reaction cyclo[CH2CHCHCHCHCH]* → C6H6* + H* on Mo/Si-terminated tetragonal MoSi2(110) | rev-vdW-DF2 (remark: this method missed its lab check) | energy barrier for the surface reaction from the adsorbed initial state 0.87 eV
wurtzite AlN (P63mc), Sc on Al's site next to Y on Al's site, charge -1, spin 1/2, about C1 symmetry, nucleus: Al with 4 N at 1.85 to 1.90 Å, 3.16 Å from the atom with the most spin | DD-PBE0 on HSE06 geometries | e²qQ/h of ²⁷Al -2.96 MHz | site spin magnetisation (Voronoi-cell integration) 0.006 electrons
amorphous In-Ga-Zn-O (In:Ga:Zn = 1:4:1), O atom (bonded to 1 In, 1 Ga and 1 Zn at 1.84 to 2.00 Å), quenched sample no. 6, free of defects | HSE06 on r²SCAN geometries (remark: such values missed their lab check; a learned potential made the glass) | ¹⁷O quadrupolar coupling constant C_Q 5.58 MHz
three-reactant thermal ALD of tungsten on the W(110) facet, with a W(C<sub>6</sub>H<sub>6</sub>)<sub>2</sub> dose, then an O<sub>2</sub> dose, then a H<sub>2</sub> dose, doses: 10 Pa for 2 s then 100 Pa for 10 s then 100 Pa for 10 s, with 5 s purges | a mean-field microkinetic model on rev-vdW-DF2 (worse than guessing on published processes) (remark: this model missed its lab check; the model has no sink for the precursor's carbon, so any that stays limits growth; saturation is unsure, as dense layers rebuild the surface; no growth of W, with solid W17O47 favoured; that may be false, as this functional puts deposition too far uphill; the lack of growth may be false, as a ligand can't leave in the model) | net W atom uptake per ALD cycle at 100 °C 0.00 atoms/nm² | net W atom uptake per ALD cycle at 200 °C 0.00 atoms/nm²
interstitial H near the interface of orthorhombic HfO2(100) on amorphous Al2O3, 1.5 Å into the orthorhombic HfO2 from interface 1, bonded to 1 Hf + 1 O at charge +1, bonded to 2 Hf at charge -1, Fermi level at the VBM of orthorhombic HfO2, against H2 molecules | r2SCAN (remark: one site in one model; the H stays a proton, with its electrons on the stack's own atoms; not checked against measurements) | ΔH<sub>f</sub> (q = 0) 2.48 eV
S/Mo(100) at a coverage of 5.1 atoms/nm², recoil ejection of S from the surface, outermost S atom with 5 S-Mo bonds to the surface, recoil along the outward surface normal, 0.79 nm² cell, 0 K | r²SCAN molecular dynamics (remark: this method missed its lab check on differences between elements' cohesive energies; from the kinematics of one elastic head-on hit from behind, so not a sputtering threshold) | He ion energy at which the maximum energy transfer equals the threshold recoil energy 18.3 eV | Ne ion energy at which the maximum energy transfer equals the threshold recoil energy 7.63 eV | Ar ion energy at which the maximum energy transfer equals the threshold recoil energy 7.32 eV | Kr ion energy at which the maximum energy transfer equals the threshold recoil energy 9.03 eV | Xe ion energy at which the maximum energy transfer equals the threshold recoil energy 11.5 eV | threshold electron energy for knock-on ejection 96.5 keV
α-cristobalite SiO2(101) with 4.9 single silanols per nm², loss peak (mostly the bend of OH bonded to Hf and Si) in the infrared difference spectrum (after less before, reacting groups only, field normal to the surface, 20 cm-1 line width) of the step O-HfCl3* + iPrOH → O-HfCl2(OiPr)* + HCl (earlier: HfCl4 binds at O-H and loses Cl as HCl), 1.6 nm² cell | r²SCAN+rVV10 (remark: such values missed their lab check in r2SCAN+rVV10; the product may have lower forms) | harmonic normal-mode frequency 1131 cm-1
fluorinated rutile SnO<sub>2</sub>(110) slab with a terminal F density of 4.7 nm⁻² and a bridging F density of 4.7 nm⁻², etch step *SnF2 + HCl(g) → *SnF2-Cl + H (on 1 O) (HCl splitting its H-Cl bond), initial-state d(Sn–O) = 2.02, 2.02, 2.03, 2.03 Å, d(Sn–F) = 2.08, 2.08 Å, 1.29 nm² surface cell | rev-vdW-DF2//r²SCAN+rVV10 (remark: not checked against measurements; sensitive to the slab's thickness) | barrier height relative to the separated reactants 1.05 eV | reverse barrier height 0.02 eV